First-principles data

formula & symmetry & method & deformation potential constant E1 for electrons [eV] \\
\hline
Li2HgSiTe4 & I-42m & strained cells' levels (r²SCAN, without spin-orbit coupling) & 3.3 \\
lithium tin sulfide (Li₂SnS₃) & C2/c & strained cells' levels (r²SCAN, without spin-orbit coupling) & 1.2 \\